First-principles data

formula	symmetry	system	method	remark	result
zinc-blende InP	F-43m	vanadium (V, which isn't a vacancy) on In's site, with the pure elements as reservoirs	r2SCAN+rVV10 with HSE06 band edges	not checked against measurements	formation energy with the Fermi level at midgap 0.33 eV; favored charge state for the Fermi level at the gap center 0.00 e
aniline adsorbed on amorphous HfO2 with 6.7 OH per nm²	-	coverage 0.84 per nm², intact	RPBE-D3//r2SCAN+rVV10	not checked against measurements; one small patch, and a learned potential made the glass	binding energy to the surface (negative if bound) -1.23 eV
gaseous Al(C11H20N2)(Me)3 (C11H20N2 has SMILES CC(C)(C)n1[c-][n+](C(C)(C)C)cc1)	-	from the crystal with space group P21/c, 4 formula units per primitive cell	rev-vdW-DF2	-	μ 7.48 D; average Al–C bond length 2.056 Å
amorphous In-Ga-Zn oxide (In:Ga:Zn = 2:1:1)	-	O atom (neighbours Ga at 1.90 Å (which has 4 O), In at 2.12 Å (5 O), In at 2.29 Å (6 O), In at 2.32 Å (5 O)), defect-free, quenched sample 5	r2SCAN ΔSCF	not checked against measurements; a learned potential made the glass	O 1s core-level shift (CLS) from the mean O binding energy in the pristine film 0.35 eV
amorphous In-Ga-Zn-O (In:Ga:Zn = 5:1:3)	-	In atom (bonded to 5 O; to 6 O without the defect; 2.44 Å from the defect) at an O vacancy (charge +2; the missing O was bonded to 4 In; nearest metals In at 2.2 Å, In at 2.4 Å, In at 2.4 Å, In at 2.4 Å and Zn at 3.6 Å)	LAK on r2SCAN geometries	such values missed their lab check, which had only other elements; a learned potential made the glass	¹¹⁵In quadrupolar coupling constant C_Q -162 MHz
atomic Al on single-layer graphene (isolated adatom)	-	-	DFT-PBEsol	the same calculation in r2SCAN+rVV10 missed its lab check on barriers	minimum activation energy for surface diffusion by hopping 0.138 eV
one adsorbed Cu atom at a step along the close-packed direction of Cu(100) with an alternating Cu–W edge	-	-	transition-state theory on PBEsol	the same calculation in r2SCAN+rVV10 missed its lab check on barriers; the added element's arrangement is assumed	single-path rate of terrace migration by hopping at 25 °C 17 s⁻¹; single-path rate of terrace migration by hopping at 100 °C 3300 s⁻¹; single-path rate of terrace migration by hopping at 250 °C 1.3e+06 s⁻¹; single-path rate of terrace migration by hopping at 400 °C 3.5e+07 s⁻¹
the reaction Ta(NH3)Cl3* → Ta(NH3)Cl2* + Cl* on N-terminated ε-TaN(10-11)	-	-	optB88-vdW//rev-vdW-DF2	this method puts whole depositions too far uphill	reaction energy with each species adsorbed separately -0.50 eV
gas-phase dissociation AlPhCl⁺ → AlPh + Cl⁺	-	-	ωB97M-V//ωB97X-D3(BJ)	not checked against measurements	dissociation energy at 0 K 9.80 eV
amorphous oxide of In and Ga in the atomic ratio 1:1	-	In atom (bonded to 5 O at 2.08 to 2.26 Å), defect-free, quenched sample 2	r2SCAN with semicore states	such values missed their lab check, which had only other elements; a learned potential made the glass	¹¹⁵In quadrupolar coupling constant C_Q 209 MHz
isolated Mn⁰–La⁰ atom pair	-	lowest electronic state found, head-on collision, by centre-of-mass energy	scalar-relativistic ωB97M-V	not checked against measurements	minimum internuclear distance at a collision energy of 1 eV 1.870 Å; minimum internuclear distance at a collision energy of 3 eV 1.717 Å; minimum internuclear distance at a collision energy of 10 eV 1.513 Å; minimum internuclear distance at a collision energy of 30 eV 1.306 Å; minimum internuclear distance at a collision energy of 100 eV 1.065 Å; minimum internuclear distance at a collision energy of 300 eV 0.850 Å
third transition state in the aqueous oxidation of the Si-Si bond of SiH2(OH)-SiH2PH2 (a cluster model of phosphorus-doped silicon) by H2O2	-	3 further explicit waters, etchant at 1 mol/L, multistep oxidation; at this point: Si-O forms, Si-Si breaks, O-O breaks and 3 H transfers	ωB97M-V/SMD//B3LYP-D4	-	Wiberg bond index of the Si–Si bond to the leaving group 0.70; net atomic charge of the silicon centre from intrinsic atomic orbitals 0.98 e; IAO charge on the leaving Si 0.33 e
amorphous oxide of In and Zn in the atomic ratio 2:1	-	O atom (bonded to 2 In and 2 Zn; 2.79 Å from the defect) at interstitial H (charge -1; as H on metal; nearest metals Zn at 1.6 Å, Zn at 1.7 Å, In at 3.0 Å, Zn at 3.3 Å and In at 3.4 Å)	LAK on r2SCAN geometries	such values missed their lab check; a learned potential made the glass; usually not the lowest form at this charge	electric quadrupole coupling constant C_Q of the O-17 nucleus -0.46 MHz
pseudomorphic Pt overlayer on Ta(110)	-	-	r2SCAN+rVV10	-	lower principal misfit strain (positive if stretched) (against its own fcc (111)) -3.1 %; higher principal misfit strain (positive if stretched) (against its own fcc (111)) 18.7 %; biaxial misfit strain relative to bcc (110) at equal atomic volume (tensile positive) 5.7 %
aqueous [CrO2F3(OH)]²⁻	-	distorted octahedral, singlet	B3LYP-D4/C-PCM with no outer waters	-	length of the O–H bond to the most positive H atom 0.973 Å; ZPVE 66.2 kJ/mol; coordination number of Cr 6
RhAl	Pm-3m	interstitial F	LAK + defect scattering theory	not checked against measurements	dilute-limit defect resistivity per at.% 9.13 μΩ cm per at.%